DFT results

Sn2ZnO3 in P4/nmm / r²SCAN+rVV10 / calculated band gap 0.00 eV
ZrHfSiGeTe₈, ultrathin sheet, ε_xx = +2%, other strain components zero, x ∥ shortest lattice vector / HSE06@PBE / calculated band gap 1.35 eV